Task: estimate the DFT-PBEsol result for CdZn3S3Se (space group R3m).
Answer: Debye temperature derived from elastic moduli 289.9 K

Q: What does DFT-PBEsol give for Ba2Ag (space group No. 166)?
A: The Debye temperature derived from elastic moduli is 95.84 K.

Task: estimate the DFT (r2SCAN) result for Na2SnGeCl6 (space group No. 146).
Answer: Debye temperature derived from elastic moduli 130.4 K

Q: What does DFT-PBEsol give for In3P2Sb (space group No. 44)?
A: The Debye temperature derived from elastic moduli is 251.1 K.

Q: What does DFT-PBEsol give for Ti2InS (space group No. 160)?
A: The Debye temperature derived from elastic moduli is 423.2 K.

Q: What does DFT-PBEsol give for Cu2NiSn (space group No. 123)?
A: The Debye temperature derived from elastic moduli is 337.9 K.

Q: What does DFT-PBEsol give for RbCsSc2Se4 (space group P-6m2)?
A: The Debye temperature derived from elastic moduli is 255.7 K.

Task: estimate the DFT-PBEsol result for GaNbO4 (space group I-4m2).
Answer: Debye temperature derived from elastic moduli 445.5 K

Q: What does DFT-PBEsol give for YScPd2 (space group No. 225)?
A: The Debye temperature derived from elastic moduli is 251.8 K.

Task: estimate the DFT-PBEsol result for WNi4 (space group R-3m).
Answer: Debye temperature derived from elastic moduli 283.9 K

Task: estimate the PET-OMAD-S (machine-learned potential) result for In3Al3As2N3Sb (space group No. 8).
Answer: Debye temperature derived from elastic moduli 317.9 K

Task: estimate the rVV10 result for Nb2CP2 (space group No. 12).
Answer: Debye temperature derived from elastic moduli 576.4 K

Task: estimate the DFT (r2SCAN) result for Mn3Fe (space group No. 221).
Answer: Debye temperature derived from elastic moduli 628.9 K

Task: estimate the PET-OMat-S (machine-learned potential) result for CuAgB2Se4 (space group No. 2).
Answer: Debye temperature derived from elastic moduli 214.2 K

Task: estimate the MACE-MPA-0 (machine-learned potential) result for Mg2La3ScZr2O2 (space group Fmmm).
Answer: Debye temperature derived from elastic moduli 307.9 K

Task: estimate the PET-MAD-S 1.6 (machine-learned potential) result for Ta2NbSi (space group Ama2).
Answer: Debye temperature derived from elastic moduli 303.7 K